Simulation summary

| Formula | Space group | Case | Theory | Remark | Result |
|---|---|---|---|---|---|
| Hf4BiAsP2(11-20) | P-6m2, No. 187 | 5.6 Å thick film | DFT-r2SCAN | - | surface formation energy 1.6 J/m² |
| CsNa2H2F | Immm, No. 71 | - | PBEsol+D3 | doubtful: it includes the strain energy of another functional's geometry | formation energy per atom -1.2 eV/atom |
| HfCu2Si2 | I4/mmm | (100) surface, 7.4 Å film | rev-vdW-DF2 | - | WF 4.9 eV |
| Cu3AsTe4 | I-42m, No. 121 | - | DFT-r2SCAN | - | cell length a 5.983 Å; length of lattice vector c 11.85 Å |
| CrSnO2 | P63/mmc, No. 194 | Sb-for-Sn substitution, sublattice concentration 1/8 | DFT (LDA) | doubtful: it includes the strain energy of another functional's geometry | substitution energy E_sub 0.5 eV |
| Hf6Rh8NiPt | I4/mmm, No. 139 | - | DFT-PBEsol | - | V/N 16 A^3/atom |
| Sn6SiGe7 | R3m | Pb substituting for Sn (site 3 of 6), 16.7% Pb | DFT-r2SCAN | - | calculated E_gap (HOMO-LUMO) 0.000 eV |
| CaCo2P2(100) | I4/mmm, No. 139 | 3.8 Å thick film | DFT-PBEsol | - | ⟨dNN⟩ 2.255 Å; slab thickness d between the centres of the outermost atoms 2.113 Å; minimum interatomic distance 2.130 Å |